First-principles data

With DFT (LDA), we obtain for rhombohedral barium hexafluoroiridate(IV) (R-3m) a compression modulus of 96 GPa.